compound; symmetry; case; method; result
ordered Cd₀.₅Zn₀.₅O; Cmc2₁; -; HSE06; calculated E_g^dir 1.374 eV
CsZnInP2; C2/m; (010) surface, 6.2 Å film; LDA; ionisation energy 3.76 eV
MgYPt₂; Fm3̄m; neutral V_Pt defect, periodic cell with 32 atoms; PBEsol; electronic DOS in a window of about ±0.4 eV centered on the Fermi energy 0.452 states/eV per atom
Zn₃Hg₃Se₄Te₂; Cm; -; PBEsol; volume 27.3 A^3/atom